Calculated properties

crystal & symmetry & system & method & remark & result \\
\hline
SnMoSe$_4$ & P3m1, no. 156 & under an applied pressure of 4 GPa & rev-vdW-DF2 & doubtful & mean density of states in a window of roughly ±0.2 eV centred on E$_F$ 0.258 states/eV per atom \\
Mo$_2$Ni & Fm$\bar{3}$m, no. 225 & - & r²SCAN & - & mean density of states in a window of roughly ±0.2 eV centred on E$_F$ 1.195 states/eV per atom \\
Ag$_2$CuAl & P3m1, no. 156 & ε_[11$\bar{2}$0] = +1.6%, uniaxial & GGA-PBEsol & - & mean density of states in a window of roughly ±0.2 eV centred on E$_F$ 0.210 states/eV per atom; strain energy 1.389 meV atom⁻¹; longitudinal stress in uniaxial tension (+) or compression (−) 1.558 GPa \\
OsMnO$_4$ & Cmmm, no. 65 & - & rSCAN & doubtful & mean density of states in a window of roughly ±0.2 eV centred on E$_F$ 0.371 states/eV per atom; spin polarization P close to the Fermi level 11.26 %; maximum local spin moment 2.837 μ_B \\